Computed values

Calculations on the (100) surface of Cd3Zn3S4Se2 [C2] (6.0 Å film) with HSE12 yield a calculated band gap of 3.29 eV.
With r2SCAN+D3(BJ), we obtain for ordered In0.2Al0.8As0.2Sb0.6P0.2 [#8] a calculated band gap of 1.16 eV.
Calculations on the (001) facet of Ca8Mg2Rh [#12] (6.7 Å film) with DFT (PBEsol) yield a calculated band gap of 0.00 eV.
With HSE06 hybrid DFT, we obtain for ordered Ba0.5Ca0.5Mg2Bi2 [#65] a calculated band gap of 0.16 eV.